Computed values

With rev-vdW-DF2, we obtain for the band of the Mo-N stretch of N bonded to C and Mo (mixed with the C-N stretch of N bonded to C and Mo; bend of NH bonded to Mo and Si; one mode per cell) at the reacting site after the step N-H* + Mo(NtBu)2(NMe2)2 → N-Mo(NtBu)2(NMe2)* + HNMe2 on β-Si3N4(0001) with 6.0 NH2 and 6.0 NH per nm² (1.5 nm² cell) (remark: the product may have lower forms) a mean length of the bonds involved in the stretch of 1.781 Å.

With PBEsol with a finer k-mesh on r2SCAN+rVV10 geometries, we obtain for ferroelectric orthorhombic (Pca2_1) Hf0.5Zr0.5O2(111) sandwiched between short-circuited Rh(111) electrodes (6 cation planes thick, ordered alloy, fcc Rh strained to fit the film, abrupt single-domain model, polarization counted from cubic fluorite, polarized from bottom to top, with one O vacancy just above cation plane 4 from the bottom (by its place in the cubic fluorite), on a site that is threefold in the bulk, one per 45 Å², neutral cell) (remark: not checked against measurements; includes a local reversal of the film's polarization; the defect may be spread over several sites; includes a change in the film far from the defect; includes a slide or shear of the stack; includes the electrode's rearranging) an energy of vacancy formation (uncorrected, O2 reservoir at 0 K) of 4.47 eV.

With r2SCAN+rVV10, we obtain for the reaction O-Co(iPr-amd)* + H2O → O-Co(OH)* + HiPr-amd (co-reactant's ligand exchange; following O-H* + Co(iPr-amd)2 → O-Co(iPr-amd)* + HiPr-amd; the grafted Co is bonded to one O and one OH of the surface; iPr-amd = N,N'-diisopropylacetamidinato) on α-cristobalite SiO2(101) terminated by 4.9 non-geminal single silanol groups per nm² (surface cell area 1.63 nm²) (remark: the reference surface isn't in its lowest form; the reference surface relaxed to a lower form) a ZPE correction to the activation barrier, relative to the adsorbed state of -0.11 eV, a ZPE correction to the apparent activation barrier, measured from the separated reactants of 0.02 eV, a ZPE correction to the adsorption energy of the unreacted adsorbed state of 0.12 eV and a zero-point energy correction to the reaction energy from the separated reactants to the separated products of 0.09 eV.

With HISS, we obtain for the Mg_Al–V_O pair in sapphire (alumina) (total magnetic moment 0 μB for q = +1 and 1 μB for q = 0) (remark: such values missed their lab check) a Franck–Condon energy EFC in final charge state +1, from the ground-state geometry of initial charge state 0 of 1.68 eV, a Huang-Rhys parameter for charge state +1, from the relaxed geometry of charge state 0 of 26, an effective phonon energy at charge +1, +1/0 configuration coordinate of 57 meV, a Franck–Condon energy EFC in final charge state 0, from the ground-state geometry of initial charge state +1 of 1.66 eV, a Huang-Rhys parameter for charge state 0, from the relaxed geometry of charge state +1 of 26 and an effective phonon energy at charge 0, +1/0 configuration coordinate of 57 meV.

With r2SCAN+rVV10, we obtain for the band of the symmetric N-H stretch of weakly hydrogen-bonded NH2 bonded to two Hf (one mode per cell) at the reacting site after the step N-H* + MoO2Cl2 → N-MoO2Cl* + HCl on aminated m-HfO2(001) carrying 3.8 μ2-NH2 and 3.8 μ2-OH per nm² (1.1 nm² supercell) (remark: not checked against measurements; the product may have lower forms) an IR band intensity per simulation cell (electric field along the surface normal) of 9.6 km/mol.

Calculations on SiH2Cl2 adsorbed on fluorinated bixbyite In2O3(111), with 10.1 F per nm² (coverage 0.56 per nm², reacted: split into SiH2FCl (with F from the surface, unbound) and Cl (on In), 1 Si-Cl bond opened) with r2SCAN+rVV10 (remark: not checked against measurements; one of several forms of this termination; other products may be lower) yield a reactive adsorption energy E_ads vs. gas-phase adsorbate (more negative = stronger binding) of -1.48 eV.

With r2SCAN meta-GGA, we obtain for an O atom (bonded to 2 Ga and 1 Zn; 2.92 Å from the defect) at an O vacancy (charge +2; the missing O was bonded to 3 Ga; nearest metals Ga at 2.4 Å, Ga at 2.8 Å, Ga at 2.9 Å, Ga at 3.2 Å and Ga at 3.3 Å) in non-crystalline In–Ga–Zn oxide with [In]:[Ga]:[Zn] = 1:4:1 (remark: such values missed their lab check; a learned potential made the glass; includes a lasting rearrangement of the glass) a ¹⁷O NMR quadrupolar coupling parameter C_Q of 3.64 MHz and an asymmetry parameter η of the electric field gradient tensor of 0.45.

Calculations on the reaction SiH(CH3)3* → SiH(CH3)2* + CH3* on Ir(111) precovered with 1.9 hfac per nm² (1.61 nm² cell, hfac: hexafluoroacetylacetonate) with rev-vdW-DF2 (remark: the barrier may be too high, as the path starts above the reactants' lowest state; further bonds break past the saddle) yield a transition-state Si–C bond length for the bond being broken of 3.88 Å, an imaginary frequency of the transition state (magnitude, rigid slab) of 78 cm-1, a Bader charge on the adsorbate in the transition state (net) of 0.59 e and a zero-point energy correction to the forward activation energy of -0.05 eV.

Calculations on a surface N atom (bonded to 3 Ga, and to Ti of the adsorbate; 0.1 Å above the adsorbate-free surface's top heavy atom) beside intact adsorbed Ti(NMe2)4 on clean (10-10) surface of GaN (1.01 nm⁻² coverage) with PBEsol ΔSCF on r2SCAN+rVV10 geometries (remark: its lab check passed, but had no case like this; partly dissociated, with a bond stretched by over 18%) yield a binding energy Eb of the nitrogen 1s level with respect to the vacuum level of the surface without adsorbates (calibrated to one measured line) of 401.86 eV and an EB(N 1s) − EB(substrate N 1s) of -0.22 eV.

With PBE0-D3(BJ)//ωB97X-D3(BJ), we obtain for the gas-phase abstraction Cu(iPr-amd) + NH2 → Cu(CH3CH(CH3)NC(CH2)NCH(CH3)CH3) + NH3 (iPr-amd: N,N'-diisopropylacetamidinate) (remark: the same calculation in ωB97M-V missed its lab check on transition metals' reaction enthalpies) a heat of reaction ΔH at 298 K of -46.6 kJ mol⁻¹.

With r2SCAN on HSE06 geometries, we obtain for K_Ga in monoclinic gallium oxide (charge +1, spin 3/2, on the Ga site with 4 O at a mean 1.84 Å, about C1 symmetry, nucleus: O with 2 Ga at 1.87 to 1.94 Å and 1 K at 2.35 Å, 3.84 Å from the atom with the most spin) (remark: a lower, rearranged state exists) a quadrupolar coupling constant χ of oxygen-17 of -10.5 MHz and a net unpaired spin inside the atomic Voronoi polyhedron of 0.680 electrons.

Calculations on the etch reaction MnCl2(s) + 2 CNCH3(g) → MnCl2(CNCH3)2(g) of bulk MnCl2 (space group R-3m) with r2SCAN+rVV10 yield a ΔE_overall per atom removed of 0.40 eV.